| crystal | space group | method | result |
|---|---|---|---|
| Y5Al2N7 | No. 166 | PET-MAD-S 1.6 (machine-learned potential) | GH 96.95 GPa; polycrystalline Young's modulus (Hill) 244.5 GPa; stiffness matrix element C11 289.2 GPa; stiffness matrix element C12 134.5 GPa; stiffness matrix element C13 80.40 GPa; stiffness matrix element C33 367.0 GPa |
| AuPd2Sn | No. 40 | SevenNet-l3i5 (machine-learned potential) | GH 16.32 GPa; polycrystalline Young's modulus (Hill) 46.91 GPa; νH 0.437; longitudinal sound velocity vl (polycrystalline) 3.407 km s⁻¹; vt (polycrystal) 1.139 km s⁻¹; ΘD (elastic) 148.8 K |
| LuYHg6 | No. 166 | MACE-MPA-0 (machine-learned potential) | GH 10.71 GPa; polycrystalline Young's modulus (Hill) 30.24 GPa; stiffness matrix element C11 80.97 GPa; stiffness matrix element C12 48.89 GPa; stiffness matrix element C13 41.75 GPa; stiffness matrix element C33 84.67 GPa |
| Li2Sc2SiGe3O12 | No. 1 | MACE-MPA-0 (machine-learned potential) | GH 43.07 GPa; polycrystalline Young's modulus (Hill) 113.2 GPa; νH 0.314; longitudinal sound velocity vl (polycrystalline) 6.589 km s⁻¹; vt (polycrystal) 3.431 km s⁻¹; ΘD (elastic) 495.2 K |
| Ti2Ge2SeS | P4mm | PET-OMAD-S (machine-learned potential) | GH 70.24 GPa; polycrystalline Young's modulus (Hill) 175.5 GPa; stiffness matrix element C11 201.5 GPa; stiffness matrix element C12 93.92 GPa; stiffness matrix element C13 64.44 GPa; stiffness matrix element C33 202.2 GPa |
| IrNi2Cu2Al5 | Cm | PET-OMat-S (machine-learned potential) | GH 68.17 GPa; polycrystalline Young's modulus (Hill) 176.0 GPa; νH 0.291; longitudinal sound velocity vl (polycrystalline) 5.803 km s⁻¹; vt (polycrystal) 3.153 km s⁻¹; ΘD (elastic) 436.2 K |
| ZnGa6SiN8 | No. 111 | GFN1-xTB (tight binding) | GH 50.07 GPa; polycrystalline Young's modulus (Hill) 127.8 GPa; stiffness matrix element C11 143.1 GPa; stiffness matrix element C12 72.13 GPa; stiffness matrix element C13 70.74 GPa; stiffness matrix element C33 145.3 GPa |
| Sc4GaN5 | C2/m | PET-MAD-S 1.6 (machine-learned potential) | GH 142.5 GPa; polycrystalline Young's modulus (Hill) 346.6 GPa; νH 0.216; longitudinal sound velocity vl (polycrystalline) 9.009 km s⁻¹; vt (polycrystal) 5.422 km s⁻¹; ΘD (elastic) 804.0 K |